Within r2SCAN on HSE06 geometries, a Ge_Y-Ge_Y pair in cubic yttrium(III) oxide (charge -1, spin 1/2, on the Y site with 6 O at a mean 2.28 Å and the Y site with 6 O at a mean 2.28 Å, about C1 symmetry, nucleus: Ge with 3 O at 1.92 to 2.03 Å, part of the defect, 3.73 Å from the atom with the most spin) (remark: this charge is never the stable one; the isotropic part lacks core polarization) is found to have an isotropic ⁷³Ge hyperfine constant of -0.48 MHz and a ⁷³Ge axial hyperfine parameter b (defined by A∥ = a + 2b) of -0.12 MHz.

Within TASK on r2SCAN geometries, GaAlAs2 (P-4m2) with Mg on 3.12% of the Ga sites (3.4×10²⁰ cm⁻³) (ordered alloy, periodic array of neutral dopants, at the undoped r2SCAN lattice, no spin-orbit coupling) (remark: not checked against measurements) is found to have an energy difference between the valence band edge and the Fermi level (E_v − E_F) of 0.117 eV and a depth of the Fermi level below the CBM of 2.120 eV.